First-principles data

Ni3AgCuGa3 in Pmm2, at 12 GPa by TASK -> density of states within about 0.2 eV of the Fermi energy 0.411 states/eV per atom
CuRh2Se4 in Fd-3m, -0.75% biaxial strain in the (100) plane by DFT (r2SCAN) -> mean atomic volume 19.4 Å3/atom
neptunium disilicide (NpSi2) in C2/c, +4.5% biaxial strain in the (001) plane, other dimensions held by DFT-LDA (remark: doubtful: the result may have an error that comes from the set-up or the analysis) -> maximum spin magnetic moment on a single atom 3.482 μB
NbMoSi2C4 in P3m1, P3m1 order with 40% unlike pairs by DFT (PBEsol) -> mean atomic volume 11.8 Å3/atom
Cs2InH5 in P4/mmm, +2% uniaxial strain along [110], other dimensions held by BLYP (remark: doubtful) -> mh* (harmonic average over directions) 0.876 m₀
Ga3PAs2 in P-3m1 by DFT (PBEsol) -> heat of formation -0.06 eV atom⁻¹
Ti2AuAl in I4/mmm by DFT-LDA -> mean atomic volume 15.4 Å3/atom
Hf2MnAu9 in P4/mmm, on the lattice of Nb2MnAu9 by DFT (PBEsol) -> spin polarization near the Fermi level -17.84 %, maximum spin magnetic moment on a single atom 4.197 μB